r2SCAN run on LiZr5P6 in C2/m finished: mean Bader basin volume V_Bader of Li = 3.5 Å3, mean Bader basin volume V_Bader of Zr = 13.5 Å3, mean Bader basin volume V_Bader of P = 25.1 Å3
r2SCAN run on V2CrNiIr2Al2 in P-4m2 finished: volume = 13.1 Å3/atom
r2SCAN run on Mn2Pd8Pt in C2/m finished: per-atom electron population of the occupied Mn(3d) states = 5.4, occupied Mn 3d band centre relative to EF = -3.00 eV, per-atom electron population of the occupied Pd(4d) states = 9.3, occupied Pd 4d band centre relative to EF = -2.62 eV, per-atom electron population of the occupied Pt(5d) states = 9.0, occupied Pt 5d band centre relative to EF = -2.76 eV
r2SCAN run on Dy2GeTaN5 in Cmc21 finished: me* along a = 0.19 mₑ, electron effective mass me* along the c direction = 0.72 mₑ, electron effective mass along the b axis = 1.1 mₑ
r2SCAN run on cubic Laves phase LaOs2 finished: ΔHf = -0.03 eV atom⁻¹
r2SCAN run on TaCrMn4 in F-43m finished: L* = 80, a* = 0.00, yellowness (b*) = 1, C* (CIELAB color) = 1
r2SCAN+rVV10 run on Cs2NbI4Cl2 in I4/mmm finished: Nb–Cl nearest-neighbor distance = 2.36 Å, Nb–I nearest-neighbor distance = 2.85 Å, Cs–I nearest-neighbor distance = 3.89 Å
r2SCAN with spin–orbit coupling run on C15H9N in Fdd2 finished: valence-band spin-splitting energy = 0.00 meV, conduction band spin-splitting energy = 0.00 meV